Simulation summary

Task: estimate the DFT-r2SCAN result for MoPt2-type VPt2.
Answer: shear modulus 122 GPa and Young's modulus 318 GPa

Q: What does DFT-r2SCAN give for the scandium platinum silicide ScPt2Si2 [P4/nmm, tetragonal]?
A: The shear modulus is 51.2 GPa and the Young's modulus is 140 GPa.

Q: What does DFT-PBE give for NiBe2B [Pnma]?
A: The shear modulus is 100 GPa and the Young's modulus is 253 GPa.

Q: What does DFT-r2SCAN give for ScCu5 intermetallic [F-43m, cubic]?
A: The shear modulus is 48 GPa and the Young's modulus is 128 GPa.

Task: estimate the r2SCAN+rVV10 result for Tl2Sb2S [R3m, rhombohedral].
Answer: shear modulus 12 GPa and Young's modulus 31 GPa

Task: estimate the DFT-PBE result for Hf3Ge2B4 [P-3m1, trigonal].
Answer: shear modulus 115 GPa and Young's modulus 278 GPa

Q: What does r2SCAN+rVV10 give for the thallium lanthanum hafnium sulfide TlLaHf2S6 [Pmn2_1, orthorhombic]?
A: The shear modulus is 33 GPa and the Young's modulus is 83 GPa.

Q: What does DFT-r2SCAN give for the tungsten cobalt silicide W2Co3Si [P6_3/mmc, hexagonal]?
A: The shear modulus is 175 GPa and the Young's modulus is 444 GPa.

Task: estimate the DFT-r2SCAN result for NaAu [Fd-3m].
Answer: shear modulus 12 GPa and Young's modulus 34 GPa

Q: What does DFT-PBE give for ScNi2 [Fd-3m]?
A: The shear modulus is 62.4 GPa and the Young's modulus is 163 GPa.

Task: estimate the DFT-r2SCAN result for Heusler MgNi2In.
Answer: shear modulus 43.6 GPa and Young's modulus 117 GPa

Task: estimate the DFT-r2SCAN result for YRu4Sn6 intermetallic [I-42m, tetragonal].
Answer: shear modulus 62 GPa and Young's modulus 161 GPa

Q: What does DFT-r2SCAN give for cubic perovskite RbPbF3?
A: The shear modulus is 16 GPa and the Young's modulus is 43 GPa.

Q: What does DFT-PBE give for GdMg7 [R-3m]?
A: The shear modulus is 15 GPa and the Young's modulus is 39 GPa.

Task: estimate the DFT-r2SCAN result for NaCoGeO4 [P2_1/m, monoclinic].
Answer: shear modulus 55 GPa and Young's modulus 141 GPa

Task: estimate the DFT-r2SCAN result for B82-Zr2Al [P63/mmc].
Answer: shear modulus 59 GPa and Young's modulus 149 GPa

Q: What does DFT-r2SCAN give for Re2NiIr2 intermetallic [I4/mmm, tetragonal]?
A: The shear modulus is 160 GPa and the Young's modulus is 412 GPa.

Q: What does DFT-PBE give for VOF [P4_2/m, tetragonal]?
A: The shear modulus is 66 GPa and the Young's modulus is 171 GPa.

Task: estimate the DFT-r2SCAN result for EuCN2 [Pnma, orthorhombic].
Answer: shear modulus 17 GPa and Young's modulus 45 GPa

Q: What does DFT-r2SCAN give for KPt3In4 intermetallic [P4/mmm, tetragonal]?
A: The shear modulus is 23 GPa and the Young's modulus is 65 GPa.

Q: What does DFT-r2SCAN give for ZrOsB [Pnma] (no spin)?
A: The shear modulus is 97 GPa and the Young's modulus is 254 GPa.

Q: What does DFT-r2SCAN give for Ni2Be2Cd intermetallic [I4/mmm, tetragonal] (non-spin-polarized)?
A: The shear modulus is 61 GPa and the Young's modulus is 162 GPa.

Task: estimate the r2SCAN+U result for the beryllium manganese oxide BeMnO3 [C2/m, monoclinic].
Answer: shear modulus 127 GPa and Young's modulus 314 GPa

Task: estimate the DFT-r2SCAN result for Be6B2O9 [C2, monoclinic].
Answer: shear modulus 162 GPa and Young's modulus 390 GPa